Computed values

An O atom (bonded to 4 In; 3.83 Å from the defect) at interstitial H (charge -1; as a hydroxyl; nearest metals Ga at 2.6 Å, Zn at 2.6 Å, Zn at 2.7 Å, In at 3.0 Å and Ga at 3.2 Å) in amorphous InGaZnO4 was studied in HSE06 on r2SCAN geometries (remark: such values missed their lab check; a learned potential made the glass; it may ionize in a larger cell; metals trap two of the electrons, and in HSE06 such forms are almost never as stable as charge +1; includes a lasting rearrangement of the glass), where its oxygen-17 quadrupolar coupling C_Q equals -1.77 MHz.